Calculated properties

Formula  Symmetry  Theory  Volume [Å³/atom]
GeO8SrTa2  C2/m  CHGNet 0.3.0 (machine-learned potential)  15.7
calcium indium selenide (CaIn2Se4)  I422  LDA  25.7